Computed values

PET-OMat-S (machine-learned potential) run on NiAs-type SnCu finished: c44 = 37.47 GPa, VRH Poisson's ratio = 0.316, longitudinal wave speed cL in a polycrystal = 3.634 km/s, transverse acoustic velocity vT in polycrystalline form = 1.884 km/s, θD^el = 233.7 K